First-principles data

When C$_3$H$_6$WN$_2$O$_6$ [P2$_1$/m] is calculated with r²SCAN+rVV10, the mean radius of the first coordination shell around the tungsten site is 1.707 angstrom. We ran GGA-PBEsol on W3AgO8 [C2/m] and found that its mean radius of the first coordination shell around the tungsten site is 1.876 angstrom. When NbW$_4$PtAl$_2$ [Pm] is calculated with r²SCAN (remark: doubtful: the result may have an error that comes from the set-up or the analysis), the mean radius of the first coordination shell around the tungsten site is 2.774 angstrom.